First-principles data

## TeO2 (tellurium dioxide) (#2)
r²SCAN results
electron polaron mass: 1.5 m_e
hole polaron mass: 11 m_e

## Ta2O5 (tantalum pentoxide) (#8)
r²SCAN results
electron polaron mass: 10 m_e
hole polaron mass: 9.3 m_e

## CuBe2GaS4 (I-42m)
r²SCAN results
electron polaron mass: 0.68 m_e
hole polaron mass: 1.1 m_e

## HfP2Se6 (R3)
r2SCAN+rVV10 and r2SCAN results
electron polaron mass: 1.6 m_e